Within Boltzmann equation in PET-MAD, on a structure that the potential relaxed and DFT didn't, with Na's mass set to 6.9, trigonal NaAl2GeAs [P3m1] (temperature: 300, mass of: Na, mass: 6.9) is found to have a share of the lattice thermal conductivity that is tunnelling between modes at 300 K by the Boltzmann equation in a learned potential, with one element's mass changed of 1.71 %, a share of the heat-carrying phonons' scattering that is by four-phonon collisions at 300 K by the Boltzmann equation in a learned potential, with one element's mass changed of 10.0 %, a free path beyond which half of the heat is carried at 300 K by the Boltzmann equation in a learned potential, with one element's mass changed of 27.5 nm, a lattice thermal conductivity along a at 300 K by the Boltzmann equation in a learned potential, with one element's mass changed of 7.57 W/(m K), a lattice thermal conductivity along b at 300 K by the Boltzmann equation in a learned potential, with one element's mass changed of 7.57 W/(m K) and a lattice thermal conductivity along c at 300 K by the Boltzmann equation in a learned potential, with one element's mass changed of 1.50 W/(m K).
The (301) surface of NF3 [Fd-3] was studied in r2SCAN+rVV10 (remark: perhaps lowered by a distortion), where its surface energy equals 0.02 J/m2.
triclinic Li2TiS3 [P-1] was studied in r2SCAN meta-GGA, where its electronic permittivity equals 8.94, its lowest optical vibration at Γ equals 52 cm⁻¹, its highest vibration at Γ, with the longitudinal shift equals 417 cm⁻¹, its lowest polar vibration equals 119 cm⁻¹ and its static birefringence equals 3.72.
Within r2SCAN meta-GGA, a (01-11)-oriented A-La2O3 surface is found to have a surface energy of 0.76 J/m2.
tetragonal MgIn2SnP4 [I-42m] was studied in r2SCAN+rVV10, where its density equals 4.10 g/cm³, its energy above competing phases equals 0 meV/atom and its cohesive energy equals 3.47 eV/atom.
trigonal WSeS [P-3m1] was studied in r2SCAN+D4, where its lattice thermal conductivity in r2SCAN with dispersion forces at 300 K in the best direction equals 81.6 W/(m K).
Within r2SCAN meta-GGA, a (112)-oriented tetragonal LaBiV2O8 surface [I-4] is found to have a surface energy of 0.72 J/m2.
Within HSEsol, triclinic CrNbO4 [P-1] (remark: without LO-TO splitting) is found to have a highest zone-center phonon frequency of 846 cm-1.
Within HSE06 hybrid DFT, cubic Zn4TeO7 [F-43m] is found to have a calculated band gap of 1.52 eV.
Ba2InO [Cmcm] was studied in r2SCAN+rVV10, where its ratio of the second-greatest to the greatest of the three principal plasma energies equals 0.38, its share of sunlight that a flat surface absorbs equals 53 %, its transmittance of daylight through a film 10 nm thick equals 34 %, its plasmonic quality −ε1/ε2 at 633 nm equals 0.00, its reflectance at 633 nm equals 50 % and its contrast of the reflectance between polarisations at 633 nm equals 9 points.
Within r2SCAN meta-GGA, Ac3Cu3Bi4 [I-43d] is found to have a shear modulus of 39 GPa and a Young's modulus of 97 GPa.
Within r2SCAN+rVV10, monoclinic LaYIn2Bi4 [Pm] is found to have a density of 8.91 g/cm³, an energy above competing phases of 4 meV/atom, a cohesive energy of 3.63 eV/atom and a states at Fermi level of 0.25 per eV per atom.
rhombohedral CoCrO3 [R-3] (temperature: 300) was studied in Boltzmann equation in r2SCAN (remark: without scattering by spins), where its mean lattice thermal conductivity at 300 K by the Boltzmann equation in r2SCAN equals 58.03 W/(m K), its lattice thermal conductivity in r2SCAN at 300 K in the worst direction equals 55.0 W/(m K) and its ratio of the best direction's lattice thermal conductivity to the worst's at 300 K by the Boltzmann equation in r2SCAN equals 1.17.
tetragonal Pd5CuHg3 [I4mm] was studied in r2SCAN meta-GGA, where its net magnetic moment equals 0.00 μB/atom.
Within r2SCAN meta-GGA, rhombohedral Cs4Pt3S5 [R-3] is found to have an energy above competing phases of 35 meV/atom.
Within r2SCAN meta-GGA, rhombohedral ordered Hf0.5Zr2.5N4 [R-3m] is found to have a net magnetic moment of 0.00 μB/atom.